Within r²SCAN+rVV10, MnFeSe2I (C2/m) is found to have an E$_{form}$ of -0.5 eV/atom.
Within r²SCAN, W$_{7}$Ge (Im$\bar{3}$m, No. 229) is found to have an E$_{form}$ of 0.2 eV/atom.
Within r²SCAN+rVV10, cubic dinitrogen tetroxide (Im$\bar{3}$, No. 204) (without spin polarization) is found to have an E$_{form}$ of -0.2 eV/atom.
KCN (P4mm) was studied in r²SCAN, where its E$_{form}$ equals -0.3 eV/atom. Measurements on KCN (Fm-3m) find a formation enthalpy of -113 kJ/mol (298 K).
Within r²SCAN+rVV10, HfC$_{2}$O$_{5}$ (P$\bar{1}$, No. 2) is found to have an E$_{form}$ of -2.1 eV/atom.
Within optB86b-vdW, InGeTe (R-3m) is found to have an E$_{form}$ of -0.2 eV/atom.
Within r²SCAN, Sr$_{2}$OTe (Cmcm, No. 63) is found to have an E$_{form}$ of -2.4 eV/atom.
Mo$_{2}$WN (C222$_{1}$, No. 20) was studied in r²SCAN, where its E$_{form}$ equals -0.2 eV/atom.
Sn$_{3}$MgAs$_{2}$Br$_{2}$ (P$\bar{3}$m1, No. 164) was studied in r²SCAN+rVV10, where its E$_{form}$ equals -0.7 eV/atom.
Within r²SCAN, IrCuO$_{3}$ (P2$_{1}$2$_{1}$2, No. 18) is found to have an E$_{form}$ of -0.7 eV/atom.
Within r²SCAN+rVV10, Au$_{3}$MoP$_{2}$ (Cm, No. 8) is found to have an E$_{form}$ of -0.2 eV/atom.
Within r²SCAN, I-copper tungsten sulfide is found to have an E$_{form}$ of -0.6 eV/atom.
Rh2Si2Se (P-1) was studied in r²SCAN+rVV10, where its E$_{form}$ equals -0.7 eV/atom.
Within SCAN, MoK$_{3}$N$_{3}$ (Cmcm, No. 63) is found to have an E$_{form}$ of -0.5 eV/atom.
Within r²SCAN, AlLi$_{3}$S$_{2}$ (P3m1, No. 156) is found to have an E$_{form}$ of -1.0 eV/atom.
Within r²SCAN, Ni2GaAl3O8 (C2221) is found to have an E$_{form}$ of -2.5 eV/atom.
MgSc2WTe6 (C2/m) was studied in r²SCAN+rVV10, where its E$_{form}$ equals -0.8 eV/atom.
Within r²SCAN+rVV10, HfO(CO3) (P-62m) is found to have an E$_{form}$ of -2.5 eV/atom.
ordered BaSn$_{0.5}$Ge$_{0.5}$O$_{3}$ (P6$_{3}$/mmc, No. 194) was studied in r²SCAN, where its E$_{form}$ equals -2.4 eV/atom.
Within r²SCAN, PbHf2O2 (I4/mmm) is found to have an E$_{form}$ of -2.2 eV/atom.
Within r²SCAN, chromium arsenide (P4/nmm, No. 129) is found to have an E$_{form}$ of -0.3 eV/atom.
In$_{2}$B$_{3}$ (C2/m, No. 12) was studied in r²SCAN, where its E$_{form}$ equals 0.0 eV/atom.
Within r²SCAN+rVV10, Cu$_{2}$Ge$_{2}$MoTe$_{5}$ (P$\bar{1}$, No. 2) is found to have an E$_{form}$ of -0.1 eV/atom.
Within r²SCAN+rVV10, SnHfYN$_{3}$ (P4/nmm, No. 129) is found to have an E$_{form}$ of -1.2 eV/atom.
NiAg$_{3}$K$_{4}$Te$_{4}$ (P$\bar{4}$2m, No. 111) was studied in r²SCAN, where its E$_{form}$ equals -0.6 eV/atom.
Within r²SCAN, Ta$_{2}$Sc$_{2}$N (P$\bar{1}$, No. 2) is found to have an E$_{form}$ of -0.8 eV/atom.
Within r²SCAN+U, W$_{4}$V$_{3}$Mn$_{8}$MgO$_{24}$ (R3, No. 146) is found to have an E$_{form}$ of -2.2 eV/atom.
BiCa$_{4}$SbTe (I2$_{1}$2$_{1}$2$_{1}$, No. 24) was studied in optB86b-vdW, where its E$_{form}$ equals -1.2 eV/atom.
AlCdGeAs$_{3}$ (P222$_{1}$, No. 17) was studied in r²SCAN+rVV10, where its E$_{form}$ equals -0.3 eV/atom.
Within r²SCAN+rVV10, stannite-type HgCu$_{2}$SiTe$_{4}$ is found to have an E$_{form}$ of -0.1 eV/atom.
RhHfO5B (P-1) was studied in r²SCAN, where its E$_{form}$ equals -2.4 eV/atom.
ZrTi2N4 (C2/c) was studied in r²SCAN, where its E$_{form}$ equals -1.7 eV/atom.